compound & space group & method & abs. cross section per particle volume (small sphere in water, 400–700 nm) [μm²/μm³] & abs. cross section per particle volume (small sphere in water, 700–1350 nm) [μm²/μm³] \\
\hline
GdYAgIn & F-43m, #216 & r2SCAN meta-GGA & 19 & 6.6 \\
LaRhAs & I4_1md, #109 & r2SCAN meta-GGA & 18 & 5.3 \\
Hf4AlC2N & P6_3/mmc, #194 & r2SCAN meta-GGA & 14 & 7.0 \\
Sr2IrIn6 & P-3m1, #164 & r2SCAN meta-GGA & 18 & 3.9 \\
full-Heusler Rh2MnSi & - & r2SCAN meta-GGA & 14 & 7.4 \\
Eu3Ag2 & P4/mbm, #127 & r2SCAN meta-GGA & 35 & 6.6 \\
Ra2PdO4 & I4/mmm, #139 & r2SCAN meta-GGA & 23 & 18 \\
La2ScIr4Sb3 & P-4m2 & r2SCAN meta-GGA & 11 & 5.9 \\
Ag2ZnGa2 & Cmc2_1, #36 & r2SCAN meta-GGA & 10 & 2.6 \\
WPd2 & Immm, #71 & r2SCAN meta-GGA & 9.3 & 3.4 \\
Ta2Fe & I4/mmm, #139 & r2SCAN meta-GGA & 10 & 3.5 \\
Zr3CuAu2Al3 & P-62m, #189 & r2SCAN meta-GGA & 15 & 4.3 \\
Au3Sn2Ge & Cmc2_1, #36 & r2SCAN meta-GGA & 12 & 3.6 \\
Ba3AgZn2 & P4/mmm, #123 & r2SCAN meta-GGA & 34 & 10 \\
B1 YBi & - & r2SCAN+rVV10 & 12 & 3.9 \\
BaIn2Sn8 & C2/m, #12 & r2SCAN meta-GGA & 9.3 & 2.5 \\
Y6Zn5Si & Cmmm, #65 & r2SCAN meta-GGA & 15 & 4.6 \\
Er2Ru3Ge5 & Ibam & r2SCAN meta-GGA & 10 & 4.9 \\
YTaIr2Al & I-4m2, #119 & r2SCAN meta-GGA & 14 & 6.6 \\
La2MgZrO & P4/mmm & r2SCAN meta-GGA & 19 & 6.0 \\
Sr2Zn3Ga4Ge & P-4m2, #115 & r2SCAN meta-GGA & 13 & 5.9 \\
Mg3Au & P6_3cm, #185 & r2SCAN meta-GGA & 13 & 3.6 \\
antiperovskite Co3InN & - & r2SCAN meta-GGA & 15 & 4.0 \\
Sc2Mg2PtAuZn2 & P-4m2 & r2SCAN meta-GGA & 26 & 4.4 \\
half-Heusler MgCuSb & - & r2SCAN meta-GGA & 4.2 & 0.84 \\
Ti4C2ON & P2/m, #10 & r2SCAN meta-GGA & 23 & 7.5 \\
Sr2Au4Al3Sn & P-4m2, #115 & r2SCAN meta-GGA & 25 & 4.2 \\
ordered Ag2Te0.5Se2.5 & I4/m, #87 & r2SCAN meta-GGA & 22 & 7.2 \\
ordered SrIn0.25Al0.75 & Pmm2, #25 & r2SCAN meta-GGA & 26 & 8.3 \\
HoRu2P2 & I4/mmm, #139 & r2SCAN meta-GGA & 16 & 5.8 \\
Pd2PtZn & P4/mmm, #123 & r2SCAN meta-GGA & 19 & 4.3 \\
NiCuSi & P6_3/mmc, #194 & r2SCAN meta-GGA & 18 & 7.6 \\